DFT results

TiN (Fm-3m), adsorbed atomic C on the (100) surface, unreconstructed, with the step along [010], on the vicinal (501) surface with terraces 10.5 Å wide, one C per 8.4 Å of step, with C at the step, bonded to 1 Ti of the step's edge and 1 Ti of the step's foot by DFT-PBEsol -> vertical distance above the unrelaxed step edge 0.07 Å, lateral distance from the unrelaxed step edge (positive towards the lower terrace) 1.88 Å, shortest C-Ti interatomic distance 1.89 Å